Calculated properties

According to RPBE on r²SCAN geometries, a recoiling P atom in GaP [F-43m] (bonded to 4 Ga, 144-atom cell at 0 K, kicked about 3° off [110], 33° from pointing at a bonded neighbour, on a line that passes 0.2 Å from the P atom 3.9 Å ahead, one trajectory after a recoil of 15.7 eV) (remark: not checked against measurements) has an excess energy of the relaxed damaged cell over the undamaged cell of 3.90 eV. According to HSE06 on r²SCAN geometries, a recoiling As atom in InGaAs2 (CuAu-ordered zinc blende structure, bonded to 2 Ga and 2 In, 144-atom cell at 0 K, kicked along [-1 0.25 0.08], 41° from pointing at a bonded neighbour, on a line that passes 1.6 Å from the Ga atom 1.9 Å ahead, one trajectory after a recoil of 17.2 eV) (remark: not checked against measurements) has an excess energy of the relaxed damaged cell over the undamaged cell of 5.72 eV. According to HSE06 on r²SCAN geometries, a recoiling S atom in WS2 (2H polytype, bonded to 3 W, 150-atom cell at 0 K, at r2SCAN+rVV10's lattice, kicked along [-0.11 -0.89 1 -0.55], 104° from pointing at a bonded neighbour, on a line that passes 1.1 Å from the S atom 4.7 Å ahead, one trajectory after a recoil of 15.7 eV) (remark: not checked against measurements) has an excess energy of the relaxed damaged cell over the undamaged cell of 7.20 eV. According to HSE06 on r²SCAN geometries, a primary knock-on aluminum atom in aluminum nitride [P6_3mc, no. 186] (wurtzite phase, 106 eV PKA bonded to 4 N, 192 atoms, T = 0 K, launched ~3° off [000-1] and 69° off the vector to a bonded neighbor, aimed to miss the N atom 3.1 Å ahead by 0.2 Å, one MD run) (remark: not checked against measurements) has an excess energy of the relaxed damaged cell over the undamaged cell of 11.82 eV. According to r²SCAN, a primary knock-on sulfur atom in molybdenum disulfide (2H, bonded to 3 Mo, 150 atoms at 0 K, r2SCAN+rVV10 lattice, kick [-0.11 -0.89 1 -0.55], 104° off bond, 1.1 Å impact parameter with the S atom 4.7 Å ahead, one run after a 14.3 eV kick) (remark: not checked against measurements) has an excess energy of the relaxed damaged cell over the undamaged cell of 6.68 eV. According to r²SCAN, a primary knock-on nitrogen atom in boron nitride [F-43m, no. 216] (single 97.2 eV recoil event, 4 B nearest neighbours, 184-atom supercell at 0 K, initial velocity ~3° from [-1-1-1] and 3° from the vector to one of those neighbours, aimed to miss the B atom 1.6 Å ahead by 0.1 Å) (remark: not checked against measurements; run without spin, though a magnetic state lies lower) has an excess energy of the relaxed damaged cell over the undamaged cell of 20.23 eV.